Formula	Space group	Theory	Calculated band gap [eV]
Nb₂Ta₃O₁₁Cl₂	Amm2	r2SCAN+D4	0.0